Simulation summary

compound & symmetry & system & method & remark & electron affinity (EA) [eV] \\
\hline
RhSbSe4 & - & two-dimensional structure & DFT-PBEsol & - & 4.87 \\
Sn2Ge3SeTe4 (100) & Imm2 & 4.2 Å thick film & DFT-PBEsol & - & 3.99 \\
Gd2ZrO5 & Cmcm & (001) surface, 5.4 Å film & r2SCAN+SOC & - & 1.27 \\
InAl2Sb3 (010) & Cc & 6.7 Å thick film & r2SCAN+D3(BJ) & - & 4.59 \\
Ga4NP3 & P3m1 & (11-20) surface, 3.7 Å film & DFT-PBEsol & - & 3.49 \\
eta-UO3 (100) & - & 5.2 Å thick film & N12 & - & 5.67 \\
RbCrSe2 (11-20) & R-3m & 7.6 Å thick film & DFT-r2SCAN & - & 3.16 \\
NaLi2Sb (110) & Fm-3m & 7.2 Å thick film & r2SCAN+rVV10 & - & 3.24 \\
Na2ZnPH & P21/m & (100) surface, 6.0 Å film & HISS & - & 1.02 \\
cotunnite-type MnF2 (001) & - & 3.4 Å thick film & DFT-PBEsol & not the ground state & 3.33 \\
MgAg2TiSe4 (100) & I-4 & 14.8 Å thick film & optB86b-vdW & - & 5.27 \\
Mg2HgZnSe4 (100) & I-42m & 8.9 Å thick film & N12 & - & 4.16 \\